Computed values

Crystal & Space group & Case & Theory & Remark & Result \\
\hline
Hf2Nb & P-3m1 & - & PBE & - & density 11.65 g/cm³; mean distance to the nearest neighbour 2.943 Å; lattice constant a 3.220 Å; lattice constant c 14.28 Å; mean distance from the Nb site to its 12 nearest neighbours 3.039 Å \\
MgPb & Pmma & under biaxial strain of +1.5% in the (001) plane & MACE-MPA-0 (machine-learned potential) & doubtful & energy relative to the unstrained cell 1.106 meV/atom; mean in-plane stress, positive in tension 0.436 GPa \\